Calculated properties

HSEsol run on Al5BeCdAg5Te12 (C2, No. 5) finished: mass density = 5.49 g/cm^3, decomposition energy ΔE_d (compound minus competing phases) = 22 meV/atom
GGA-PBEsol run on Al2Ti2N (P-3m1, No. 164) finished: total magnetic moment per atom = 0.00 Bohr magnetons per atom